We ran DFT-r2SCAN on a neutral aluminum monovacancy in Ag₂AlGaTe₄ (I-4, #82) (32-atom supercell, referenced to the pure elements) and found that its E_form is 3.08 eV.
When a neutral Na-on-Cr antisite in NaCrO2 (C2/m) (32-atom cell, from the pure elements) is calculated with rSCAN (remark: doubtful: it includes the strain energy of another functional's geometry), the E_form is 3.62 eV.
We ran SevenNet-l3i5 (machine-learned potential) on a neutral oxygen monovacancy (site 1 of 2) in barium zirconate (Cmmm, #65) (+1.2% biaxial (110) strain, 30-atom supercell, elemental reference states) and found that its E_form is 6.39 eV.
We ran DFT-r2SCAN on a neutral thorium monovacancy in ThRhAl (P31m, #157) (27-atom supercell, referenced to the pure elements) and found that its E_form is 3.90 eV.
We ran SevenNet-0 (machine-learned potential) on a neutral oxygen interstitial defect in GeBi₂Te₄ (R-3m, #166) (28-atom supercell, referenced to the pure elements) (remark: doubtful: it includes the strain energy of another functional's geometry) and found that its E_form is -0.22 eV.
We ran DFT-PBE on a neutral H interstitial in HfAl (P4/mmm) (32-atom cell, Al-rich) and found that its E_form is 0.05 eV.
We ran MACE-MPA-0 (machine-learned potential) on a neutral oxygen monovacancy (site 1 of 4) in HfSn₂GeO₈ (Cmm2, #35) (24-atom supercell, referenced to the pure elements) and found that its E_form is 4.04 eV.
We ran DFT-PBE on a neutral selenium-on-antimony antisite (3-fold site) in CsSb₂Se₄ (P-1, #2) (28-atom supercell, referenced to the pure elements) (remark: doubtful: it includes the strain energy of another functional's geometry) and found that its E_form is 1.40 eV.
When a neutral hafnium monovacancy in Ti₂HfCN₂ (P-3m1, #164) (24-atom supercell, referenced to the pure elements) is calculated with LAK (remark: doubtful: it includes the strain energy of another functional's geometry), the E_form is 2.34 eV.
We ran MACE-MPA-0 (machine-learned potential) on a neutral cadmium-on-magnesium antisite (site 1 of 3) in Mg₆CdZnO₈ (P4/mmm, #123) (32-atom supercell, referenced to the pure elements) and found that its E_form is 3.70 eV.
We ran PET-OMat-S (machine-learned potential) on a neutral sulfur-on-selenium antisite in a sheet of Ga₂SeS (32-atom supercell, referenced to the pure elements) and found that its E_form is -0.13 eV.
When a neutral In interstitial in Cs2LiInBr6 (Fm-3m) (30-atom cell, from the pure elements) is calculated with DFT-PBE, the E_form is 0.94 eV.
When a neutral hydrogen interstitial defect in Ge₃Si₃N₈ (P-6, #174) (28-atom supercell, referenced to the pure elements) is calculated with PET-OMat-S (machine-learned potential), the E_form is 1.15 eV.
We ran DFT (LDA) on a neutral tellurium monovacancy in Na₄Ag₄SeSTe₂ (I4mm, #107) (24-atom supercell, referenced to the pure elements) (remark: doubtful: it includes the strain energy of another functional's geometry) and found that its E_form is 2.15 eV.
When a neutral I-on-Se antisite in SbSeI (P21/c) (36-atom cell, from the pure elements) is calculated with SevenNet-l3i5+D3(BJ) (machine-learned potential), the E_form is -0.01 eV.
We ran PBE+D3(BJ) on neutral interstitial indium in In₂AlAs₃ (I-4m2, #119) (30-atom supercell, referenced to the pure elements) (remark: doubtful: it includes the strain energy of another functional's geometry) and found that its E_form is 2.47 eV.
When a neutral lithium interstitial defect in SnPtSSe₃ (P3m1, #156) (24-atom supercell, referenced to the pure elements) is calculated with optB88-vdW (remark: doubtful: it includes the strain energy of another functional's geometry), the E_form is -1.26 eV.
When a neutral lithium interstitial defect in 2H-molybdenum diselenide (24-atom host supercell, Se-rich regime) is calculated with DFT-PBEsol (remark: doubtful: it includes the strain energy of another functional's geometry), the E_form is -0.01 eV.
When a neutral As vacancy (site 3 of 3) in Al7P4As3 (R3m) (42-atom cell, from the pure elements) is calculated with PBE+D3(BJ) (remark: doubtful: it includes the strain energy of another functional's geometry), the E_form is 4.03 eV.
When a neutral Ga vacancy (6-fold site) in Ru3Ga4 (P-1) (35-atom cell, Ga-rich) is calculated with DFT-PBE (remark: doubtful: it includes the strain energy of another functional's geometry), the E_form is 1.62 eV.
When a neutral silicon monovacancy (site 2 of 5) in TiSi₅C₆ (P3m1, #156) (48-atom supercell, referenced to the pure elements) is calculated with DFT (LDA) (remark: doubtful: it includes the strain energy of another functional's geometry), the E_form is 6.98 eV.
We ran PET-OMat-S (machine-learned potential) on a neutral tungsten monovacancy (site 1 of 2) in NbW₂MoSe₈ (Pmm2, #25) (24-atom supercell, referenced to the pure elements) (remark: doubtful: it includes the strain energy of another functional's geometry) and found that its E_form is 4.27 eV.
When a neutral In interstitial in InAlSn2O6 (R3) (40-atom cell, from the pure elements) is calculated with DFT-PBEsol, the E_form is 2.97 eV.
When a neutral silicon-on-tin antisite (next to 3 Ge and 1 Si) in Si₃GeSn₂ (P3m1, #156) (24-atom supercell, referenced to the pure elements) is calculated with MACE-MPA-0 (machine-learned potential), the E_form is -0.03 eV.
When a neutral carbon interstitial defect in triiron nitride (P6₃22, #182) (24-atom host supercell, N-rich regime) is calculated with SevenNet-0 (machine-learned potential), the E_form is 0.10 eV.
We ran DFT-r2SCAN on a neutral Al-on-Ga antisite in GaAlO3 (R32) (40-atom cell, from the pure elements) and found that its E_form is -3.08 eV.
When a neutral gallium-on-lutetium antisite in LuGa₃ (Pm-3m, #221) (32-atom host supercell, Lu-rich regime) is calculated with DFT-r2SCAN, the E_form is 4.09 eV.
When a neutral W vacancy (site 1 of 2) in TaW3Si8 (Pmmm) (24-atom cell, from the pure elements) is calculated with DFT-r2SCAN (remark: doubtful: it includes the strain energy of another functional's geometry), the E_form is 4.29 eV.
We ran MACE-MPA-0 (machine-learned potential) on a neutral oxygen interstitial defect in HfTaNbC₃ (I4mm, #107) (30-atom supercell, referenced to the pure elements) and found that its E_form is 1.72 eV.
When a neutral gallium monovacancy (site 2 of 2) in Ga₃AlSb₄ (Pmm2, #25) (32-atom supercell, referenced to the pure elements) is calculated with DFT (LDA) (remark: doubtful), the E_form is 2.23 eV.
When a neutral silicon monovacancy (site 1 of 2) in ZrSi₅N₈ (I-4, #82) (28-atom supercell, referenced to the pure elements) is calculated with DFT (LDA) (remark: doubtful: it includes the strain energy of another functional's geometry), the E_form is 8.08 eV.
When a neutral S-on-Se antisite (site 3 of 3) in W2SSe3 (P3m1) (24-atom cell, from the pure elements) is calculated with rev-vdW-DF2 (remark: doubtful: it includes the strain energy of another functional's geometry), the E_form is -0.72 eV.